| formula | symmetry | functional | volume [Å³ per atom] |
|---|---|---|---|
| C24H15BiF6O8S8 | P-1 | r2SCAN+D3(BJ) | 11 |